Calculations on orthorhombic NiCoB in #69 with DFT-r2SCAN yield a volume of 8.6 Å^3/atom. With DFT-HSE06, we obtain for orthorhombic Al3PtWTi in #38 a bulk modulus B0 of 174 GPa. Calculations on rhombohedral Cu2LaSi in #166 (constrained to the LaNi2Si lattice) with rSCAN yield a computed bandgap energy of 0.00 eV. Calculations on K3H3Br2ClI3 in P1 with DFT-PBEsol yield a mean nearest-neighbour distance of Br of 1.551 Å. Calculations on orthorhombic MgSb2 in #33 with MS2 yield a volume of 35.9 Å^3/atom. With DFT-HSE06, we obtain for orthorhombic VRb2Cl3F in #71 (remark: not the ground state) a lowest optical-branch frequency at the BZ center (negative for an imaginary mode) of 47.23 cm⁻¹. With PET-MAD-S 1.6 (machine-learned potential), we obtain for tetragonal AgBSe2 in #122 a ΔHf of -0.14 eV per atom. With DFT-r2SCAN, we obtain for trigonal ordered Hf0.5Ti0.5SeTe in #156 (under biaxial strain of +2% in the (0001) plane) a computed bandgap energy of 0.00 eV. With r2SCAN+D3(BJ)-ATM, we obtain for monoclinic Na3Fr2Br2Cl3 in #8 (remark: doubtful) a harmonic mean of the directional hole effective masses of 3.995 m₀. With Stillinger-Weber (force field), we obtain for Hg4Se3Te in R3m (-1.2% biaxial strain in the (11-20) plane) (remark: without LO-TO splitting) a highest phonon wavenumber at q = 0 (without LO–TO splitting) of 215 cm⁻¹. With DFT-r2SCAN, we obtain for tetragonal InB2N2P in #119 a computed bandgap energy of 0.29 eV. Calculations on tetragonal OsNaCsO4 in #82 with DD-RSH-CAM yield a computed minimum vertical band gap of 5.365 eV. With DFT (LDA), we obtain for B2 MnNi in #221 (uniaxial strain ε = +3% along [001]) a net magnetic moment μ of 2.13 μ_B/atom. Calculations on In6Al2O in Fm-3m with vdW-DF-cx (remark: doubtful: it includes the strain energy of another functional's geometry) yield a ΔHf of -0.06 eV per atom. With DFT-PBEsol, we obtain for hexagonal BeKP in #187 a lowest optical-branch frequency at the BZ center (negative for an imaginary mode) of 129.1 cm⁻¹. Calculations on NaLiCs2S2 in C2/m with MS-PBEl yield a volume of 36.2 Å^3/atom. With HSE12, we obtain for TiIr2Ga in Fm-3m a computed bandgap energy of 0.00 eV. With DFT-PBEsol, we obtain for chalcopyrite GaLiSe2 a harmonic mean of the directional hole effective masses of 0.430 m₀, a VRH shear modulus G of 17.07 GPa, an aggregate Young's modulus Y (VRH) of 44.63 GPa, a C11 of 54.11 GPa, a C12 of 25.57 GPa and a C13 of 34.09 GPa. With DFT-PBEsol, we obtain for tetragonal Al8CoNb2 in #123 a D(E) averaged from about 0.4 eV below to about 0.4 eV above EF of 0.523 states/eV per atom, a VRH shear modulus G of 76.46 GPa, an aggregate Young's modulus Y (VRH) of 192.1 GPa, a C11 of 215.6 GPa, a C12 of 81.78 GPa and a C13 of 89.07 GPa. With DFT-r2SCAN, we obtain for monoclinic In2ZnSeS3 in #8 a ΔHf of -0.82 eV per atom. Calculations on triclinic WScMg2SO5 in #1 with DFT-PBEsol yield a D(E) averaged from about 0.4 eV below to about 0.4 eV above EF of 0.445 states/eV per atom, a VRH shear modulus G of 56.50 GPa, an aggregate Young's modulus Y (VRH) of 149.6 GPa, a Γ-point frequency of the computational cell's topmost phonon branch of 708.5 cm⁻¹, a mixing enthalpy with respect to R3 Mg2ScWO6 and R3 Mg2ScWS6 of 70.39 meV atom⁻¹ and a polycrystalline Poisson's ratio ν (Hill average) of 0.324. With rVV10, we obtain for monoclinic VSnS4 in #10 a lowest optical-branch frequency at the BZ center (negative for an imaginary mode) of -122.8 cm⁻¹. Calculations on orthorhombic LaInO3 in Pnma with DFT-PBEsol yield a computed bandgap energy of 2.88 eV. Calculations on cubic CoRuHfSi in #216 with DFT-HSE06 yield a lowest optical-branch frequency at the BZ center (negative for an imaginary mode) of 199.6 cm⁻¹. Calculations on orthorhombic ordered Mg0.8Zn0.2S0.4Se0.6 in #44 with DFT-r2SCAN yield a computed bandgap energy of 3.19 eV. Calculations on KClF6 in R-3 (+1.5% uniaxial strain along [11-20]) with DFT-r2SCAN yield a computed bandgap energy of 3.54 eV. Calculations on monoclinic PbCl2 in #11 (under biaxial strain of +1.5% in the (100) plane) with DFT-PBEsol yield a lowest optical-branch frequency at the BZ center (negative for an imaginary mode) of 39.57 cm⁻¹. With DFT-PBEsol, we obtain for monoclinic Sn2BaTl2Te4 in #12 a bulk modulus B0 of 28 GPa. Calculations on orthorhombic CuZnLa2 in #38 with SG4 yield a D(E) averaged from about 0.2 eV below to about 0.2 eV above EF of 1.122 states/eV per atom and a ⟨vF⟩ of 2.366 10⁵ m/s. With DFT-HSE06, we obtain for CaFe2Al3 in P4/mmm (+3.38% shear strain between [110] and [001]) a D(E) averaged from about 0.2 eV below to about 0.2 eV above EF of 0.239 states/eV per atom, a spin polarization near the Fermi level of 1.58 %, a maximum local spin moment of 2.771 μ_B, an energy relative to the unstrained structure of 3.054 meV atom⁻¹ and a σ_shear of 1.784 GPa. With DFT-HSE06, we obtain for tetragonal ordered Ge0.625Sn0.375 in #115 (remark: doubtful: it includes the strain energy of another functional's geometry) a ΔHf of 0.08 eV per atom. Calculations on anatase (TiO2) (under biaxial strain of +0.8% in the (001) plane) with DFT-PBEsol yield a lattice parameter along the a axis of 3.803 Å, a length of lattice vector c of 9.450 Å, a D_calc of 3.880 g/cm3, an average nearest-neighbor distance ⟨dNN⟩ of 1.941 Å, a minimum first-shell distance around O of 1.941 Å and a longest O–neighbour distance in the first coordination sphere of 1.976 Å. When unstrained TiO2 (anatase, I41/amd) is measured, a = 3.784, c = 9.507 Å and the density is 3.9 g/cm³ (theoretical density).